Computed values

PtAu4 in I4/m; OFR2; D(E) averaged from about 0.4 eV below to about 0.4 eV above E<sub>F</sub> 0.354 states/eV per atom
W<sub>2</sub>TiMoSe<sub>8</sub> in No. 25, neutral V<sub>Se</sub> (next to 2 Ti and 1 W), periodic cell with 24 atoms; vdW-DF-cx (remark: doubtful: the average over energy may be far from the value at the Fermi level itself, and can even change the other way); D(E) averaged from about 0.4 eV below to about 0.4 eV above E<sub>F</sub> 0.174 states/eV per atom
(100) LuPb<sub>2</sub> surface in No. 139, film thickness 11.5 Å; HSE06; WF 3.50 eV
chalcopyrite ZnGeAs<sub>2</sub>, Te<sub>Zn</sub>, 1 of 8 replaced; HSE12s; calculated widest DOS gap near the Fermi level E<sub>F</sub> 0.617 eV; calculated energy gap between occupied and unoccupied states 0.617 eV; vs experimental value: undoped ZnGeAs2 (chalcopyrite, I-42d): band gap 1.15 eV (300 K)
K2AuBi in Cmcm, Zn substituting for Au, 25% Zn; r²SCAN; a 10.69 Å; cell parameter along the b axis 8.251 Å; lattice constant c 6.389 Å; mean dopant-site bond length (CN = 2) 2.686 Å; relative change in volume per atom -0.789 %
BeHg4Te5 in Cm, (010) surface, 4.5 Å film; HSEsol; CBM depth below vacuum 3.45 eV
(110) Zr<sub>8</sub>C<sub>3</sub>N<sub>2</sub> surface in No. 12, film thickness 11.1 Å; HISS; WF 3.11 eV
Au2Ag in I4/mmm, Pt substituting for Ag, 1 in 9; MACE-MPA-0 (machine-learned potential); energy of substitution 0.20 eV
(110) RhCo<sub>2</sub>Ni surface in No. 99, film thickness 5.4 Å; PBEsol; net magnetic moment μ 1.25 Bohr magnetons per atom
γ-GaSe in R3m, Ru substituting for Ga (site 2 of 2), 1 in 14; LDA (remark: doubtful: it includes the strain energy of another functional's geometry); energy of substitution 3.10 eV
Nb<sub>5</sub>Si<sub>2</sub>P in No. 69; r2SCAN+rVV10; D(E) averaged from about 0.4 eV below to about 0.4 eV above E<sub>F</sub> 0.484 states/eV per atom
Zr<sub>3</sub>SiN in No. 63; HSE06 (remark: doubtful: it includes the strain energy of another functional's geometry); E<sub>f</sub> -1.30 eV atom⁻¹
YFBr<sub>2</sub> in No. 194, 2D form, layer count 2; HSE06+D3; calculated band gap 5.20 eV
In<sub>7</sub>AlSb<sub>8</sub> in No. 38; r2SCAN+rVV10; calculated widest DOS gap near the Fermi level E<sub>F</sub> 0.336 eV; calculated energy gap between occupied and unoccupied states 0.336 eV
Ag8Cu in R-3, (0001) surface, 13.8 Å film; r²SCAN; mean nearest-neighbour distance 2.819 Å; slab thickness d between the centres of the outermost atoms 11.57 Å; smallest interatomic separation 2.811 Å
(001) CrNi<sub>4</sub> surface in No. 87, film thickness 3.4 Å; MEAM (force field); surface energy per unit area 1.93 J/m^2
VSe2 in P-6m2; LDA; net magnetic moment μ 0.22 Bohr magnetons per atom
TaNbCAs in No. 187, Ga<sub>As</sub> (next to 6 Nb), 1 of 8 replaced; PBEsol; D(E) averaged from about 0.4 eV below to about 0.4 eV above E<sub>F</sub> 0.329 states/eV per atom
(010) Ta<sub>5</sub>W surface in No. 65, film thickness 13.9 Å; BEEF-vdW; WF 4.97 eV
EuSeS in No. 8; r²SCAN; net magnetic moment μ 2.00 Bohr magnetons per atom
Ir2Co3 in I4/mmm, (110) surface, 3.7 Å film; r²SCAN (remark: doubtful); WF 5.04 eV
(110) Y<sub>5</sub>PdIn<sub>4</sub> surface in No. 123, film thickness 5.0 Å; PBEsol; D(E) averaged from about 0.2 eV below to about 0.2 eV above E<sub>F</sub> 0.902 states/eV per atom
AgSbS in Pnma, (100) surface, 12.3 Å film; LDA; ionisation energy 4.92 eV
Li<sub>2</sub>Ta<sub>2</sub>Se<sub>3</sub>S in No. 156, As<sub>Se</sub> (site 3 of 3), 1 of 12 replaced; PET-OMAD-S (machine-learned potential); energy of substitution 0.92 eV